According to vdW-DF-cx, Au3Cu5In8 (P-3m1) has a density of states within about 0.4 eV of the Fermi energy of 0.406 states/eV per atom. According to r²SCAN+rVV10, VAsBr (P3m1) (uniaxially strained by +2% along [1-100]) has a density of states within about 0.2 eV of the Fermi energy of 0.529 states/eV per atom, a Fermi velocity averaged over the Fermi surface of 1.527 10⁵ m/s, a spin polarization P close to the Fermi level of 78.72 % and a highest spin magnetic moment among all atomic sites of 1.113 μ_B. According to DFT-LDA, zincblende GeC (F-43m) has a Hill shear modulus of 168.8 GPa, a modulus of elasticity (Hill average) of 394.1 GPa, an elastic tensor component C11 of 357.6 GPa, an elastic tensor component C12 of 117.2 GPa, an elastic tensor component C44 of 211.9 GPa and a ν_VRH of 0.167. At the PET-OMAD-S (machine-learned potential) level, NbTi3Si4 (Pmmm) shows a volume per atom of 14.5 Å3/atom.